{"formula": "monoclinic Bi6La3Sb2As", "sg": "C2/m, #12", "xc": "DFT-LDA", "calculated band gap [eV]": 0.0}
{"formula": "rhombohedral Bi2Se3", "sg": "R-3m", "case": "-3% uniaxial strain along [0001]", "xc": "HSEsol", "calculated band gap [eV]": 0.6, "experiment": "unstrained Bi2Se3 (tetradymite, R-3m): band gap = 0.27 eV (298 K)"}
{"formula": "rhombohedral ordered In0.8Al0.2As", "sg": "R3m, #160", "case": "on the lattice of In4AlP5", "xc": "r²SCAN", "calculated band gap [eV]": 1.0}
{"formula": "trigonal Pt2TaSSe5", "sg": "P3m1, #156", "case": "-0.8% biaxial strain in the (0001) plane", "xc": "r2SCAN+D3(BJ)", "calculated band gap [eV]": 0.0}
{"formula": "rhombohedral YRbSTe", "sg": "R3m, #160", "case": "on the lattice of CsYSTe", "xc": "HISS", "calculated band gap [eV]": 2.4}
{"formula": "rock-salt InP", "sg": "Fm-3m, #225", "case": "+1% biaxial strain in the (110) plane", "xc": "vdW-DF-C09", "calculated band gap [eV]": 0.0, "experiment": "unstrained InP (zincblende, F-43m): band gap = 1.29 eV (300 K)"}
{"formula": "monoclinic LuY3Sb2Te2", "sg": "Cm, #8", "xc": "HISS", "calculated band gap [eV]": 0.0}
{"formula": "monoclinic AlAgSTe", "sg": "Cc, #9", "xc": "evGW@r2SCAN", "calculated band gap [eV]": 2.8}
{"formula": "tetragonal SnZn2GeN4", "sg": "I-4, #82", "xc": "B3LYP", "calculated band gap [eV]": 2.3}
{"formula": "Ti3Pt3Ge2Pb", "sg": "I-4m2", "xc": "HSEsol", "calculated band gap [eV]": 1.3}
{"formula": "tetragonal UNa2O4", "sg": "I4/mmm, #139", "xc": "r2SCAN-L", "calculated band gap [eV]": 2.1}
{"formula": "monoclinic ordered Sr0.5Ca0.5Hg2", "sg": "Cm, #8", "xc": "GGA-PBEsol", "calculated band gap [eV]": 0.0}
{"formula": "cubic AlY3N", "sg": "Pm-3m, #221", "case": "-0.8% biaxial strain in the (111) plane", "xc": "HSE", "calculated band gap [eV]": 0.0}
{"formula": "trigonal MoSiGe", "sg": "P3_212, #153", "case": "-0.75% biaxial strain in the (0001) plane", "xc": "HSE", "calculated band gap [eV]": 0.5}
{"formula": "tetragonal AgLi2PS4", "sg": "I-42m, #121", "xc": "optB88-vdW", "calculated band gap [eV]": 2.0}
{"formula": "rhombohedral TlSrBaRbI6", "sg": "R3, #146", "xc": "RS-DDH", "calculated band gap [eV]": 5.8}